Simulation summary

We ran DFT-PBEsol on Mg4GaBi [R-3m] and found that its electronic DOS in a window of about ±0.4 eV centered on the Fermi energy is 0.179 states/eV per atom. We ran revPBE on Hf3Mo2WC3N3 [P31m] and found that its electronic DOS in a window of about ±0.4 eV centered on the Fermi energy is 0.367 states/eV per atom. When C15 YRh$_2$ is calculated with DFT-PBE (remark: doubtful: the average over energy may be far from the value at the Fermi level itself, and can even change the other way), the electronic DOS in a window of about ±0.4 eV centered on the Fermi energy is 0.695 states/eV per atom. When Gd substituting for Sc in C15 ScIr2 [Fd-3m] (1 in 8) is calculated with DFT-PBEsol, the electronic DOS in a window of about ±0.4 eV centered on the Fermi energy is 0.768 states/eV per atom, the degree of spin polarisation around E$_F$ is -0.42 %, the total spin moment m$_s$ of the cell is 7.029 μ_B and the largest local spin magnetic moment μ$_{spin}$ is 6.782 μ_B. We ran DFT-r2SCAN on Ta$_2$V$_3$Mn [R-3m, rhombohedral] and found that its electronic DOS in a window of about ±0.4 eV centered on the Fermi energy is 0.506 states/eV per atom. When a neutral carbon interstitial in ordered Ca$_{0.75}$Sr$_{0.25}$ [Pm-3m, cubic] (periodic cell with 32 atoms) is calculated with DFT-r2SCAN, the electronic DOS in a window of about ±0.4 eV centered on the Fermi energy is 1.053 states/eV per atom. When ordered Zr$_{0.5}$Ti$_{0.5}$Si [Pmn2$_1$, orthorhombic] is calculated with DFT-r2SCAN, the electronic DOS in a window of about ±0.4 eV centered on the Fermi energy is 0.343 states/eV per atom. When BaSrSbVO6 [F-43m] is calculated with DFT-r2SCAN (remark: doubtful), the electronic DOS in a window of about ±0.4 eV centered on the Fermi energy is 0.339 states/eV per atom and the degree of spin polarisation around E$_F$ is 99.99 %. When TiWCu$_2$ [P4mm, tetragonal] is calculated with vdW-DF-cx, the electronic DOS in a window of about ±0.4 eV centered on the Fermi energy is 0.894 states/eV per atom and the alloy formation enthalpy from the P4/nmm parent compounds TiCu and WCu is 57.40 meV atom⁻¹. We ran DFT-r2SCAN on a neutral Sr vacancy in MgCu2-type SrAl2 [Fd-3m] (48-atom cell) (remark: doubtful: the average over energy may be far from the value at the Fermi level itself, and can even change the other way) and found that its electronic DOS in a window of about ±0.4 eV centered on the Fermi energy is 0.506 states/eV per atom. When a nitrogen substitutional on oxygen (next to 1 Si) in W$_2$GeSiO$_8$ [Cmmm, orthorhombic] (x_N = 6.25%) is calculated with DFT-PBE, the electronic DOS in a window of about ±0.4 eV centered on the Fermi energy is 0.146 states/eV per atom. We ran vdW-DF-C09 on a neutral nitrogen vacancy in InAlNSb [P3m1, trigonal] (periodic cell with 36 atoms) and found that its electronic DOS in a window of about ±0.4 eV centered on the Fermi energy is 0.233 states/eV per atom. We ran PW91 on Cr substituting for V in WVC2 [Pmm2] (25% Cr) (remark: doubtful) and found that its electronic DOS in a window of about ±0.4 eV centered on the Fermi energy is 0.524 states/eV per atom. We ran DFT-PBE on rocksalt InN [Fm-3m, cubic] (remark: doubtful) and found that its electronic DOS in a window of about ±0.4 eV centered on the Fermi energy is 0.051 states/eV per atom. When ZrTiSe4 [P2/m] (under +2.4% of biaxial strain in the (100) plane) is calculated with DFT-r2SCAN, the electronic DOS in a window of about ±0.4 eV centered on the Fermi energy is 0.162 states/eV per atom. We ran DFT-r2SCAN on a neutral Sn vacancy in a sheet of TaSn2S5Se (36-atom cell) and found that its electronic DOS in a window of about ±0.4 eV centered on the Fermi energy is 0.073 states/eV per atom. When NbMoS$_4$ [Cm, monoclinic] is calculated with r2SCAN+D3(BJ) (remark: doubtful), the electronic DOS in a window of about ±0.4 eV centered on the Fermi energy is 0.409 states/eV per atom. We ran PBE+D3(BJ) on a neutral sulfur vacancy (site 3 of 4) in VW$_2$NbS$_8$ [Pmm2, orthorhombic] (periodic cell with 24 atoms) and found that its electronic DOS in a window of about ±0.4 eV centered on the Fermi energy is 0.380 states/eV per atom, its degree of spin polarisation around E$_F$ is -12.47 % and its largest local spin magnetic moment μ$_{spin}$ is 0.617 μ_B. We ran DFT-PBE on a nitrogen substitutional on sulfur (next to 1 Mo and 2 Re) in MoReS$_2$Te$_2$ [Imm2, orthorhombic] (x_N = 25%) (remark: doubtful: the average over energy may be far from the value at the Fermi level itself, and can even change the other way) and found that its electronic DOS in a window of about ±0.4 eV centered on the Fermi energy is 0.484 states/eV per atom. When a neutral ruthenium vacancy (site 4 of 5) in TiTaNb$_3$Ru$_5$ [Pm, monoclinic] (periodic cell with 30 atoms) is calculated with DFT-PBE (remark: doubtful: the average over energy may be far from the value at the Fermi level itself, and can even change the other way), the electronic DOS in a window of about ±0.4 eV centered on the Fermi energy is 0.648 states/eV per atom. When TiVO$_4$ [Pc, monoclinic] is calculated with DFT-r2SCAN, the electronic DOS in a window of about ±0.4 eV centered on the Fermi energy is 0.282 states/eV per atom, the degree of spin polarisation around E$_F$ is 99.37 % and the largest local spin magnetic moment μ$_{spin}$ is 0.787 μ_B. We ran DFT-PBE on neutral aluminum on the iridium site in IrNiCuAl$_3$ [P4mm, tetragonal] (periodic cell with 24 atoms) and found that its electronic DOS in a window of about ±0.4 eV centered on the Fermi energy is 0.291 states/eV per atom. We ran PBE+D3(BJ) on Ta substituting for Zr in ZrTe2 [P-3m1] (under +1.5% of biaxial strain in the (0001) plane, 25% Ta) and found that its electronic DOS in a window of about ±0.4 eV centered on the Fermi energy is 0.429 states/eV per atom. We ran DFT-PBEsol on ordered Hf$_{0.25}$Zr$_{0.75}$ [P6$_3$/mmc, hexagonal] and found that its electronic DOS in a window of about ±0.4 eV centered on the Fermi energy is 1.012 states/eV per atom. We ran DFT-PBEsol on a gallium substitutional in Si-II (substitution level 1/32) and found that its electronic DOS in a window of about ±0.4 eV centered on the Fermi energy is 0.371 states/eV per atom. When a neutral silicon vacancy (site 3 of 5) in Si$_5$C$_3$ [Pm, monoclinic] (periodic cell with 32 atoms) is calculated with GFN1-xTB (tight binding), the electronic DOS in a window of about ±0.4 eV centered on the Fermi energy is 0.120 states/eV per atom. We ran DFT-r2SCAN on a neutral platinum vacancy in PtAu [P4/mmm, tetragonal] (periodic cell with 32 atoms) (remark: doubtful) and found that its electronic DOS in a window of about ±0.4 eV centered on the Fermi energy is 0.715 states/eV per atom. When Si3GeSn2 [P3m1] is calculated with DFT (LDA) (remark: doubtful), the electronic DOS in a window of about ±0.4 eV centered on the Fermi energy is 0.230 states/eV per atom. We ran LAK on HfPtSi$_2$ [Pmn2$_1$, orthorhombic] and found that its electronic DOS in a window of about ±0.4 eV centered on the Fermi energy is 0.315 states/eV per atom. We ran vdW-DF on an iodine substitutional on sulfur (next to 3 Ta) in TaWS$_4$ [P-6m2, hexagonal] (substitution level 1/16) and found that its electronic DOS in a window of about ±0.4 eV centered on the Fermi energy is 0.253 states/eV per atom. We ran LAK on a neutral Nb vacancy in TiNbO4 [Cmmm] (24-atom cell) (remark: doubtful) and found that its electronic DOS in a window of about ±0.4 eV centered on the Fermi energy is 0.215 states/eV per atom. We ran DFT-PBE on ordered Ta$_{0.5}$Nb$_{0.5}$N [Cm, monoclinic] and found that its electronic DOS in a window of about ±0.4 eV centered on the Fermi energy is 0.130 states/eV per atom.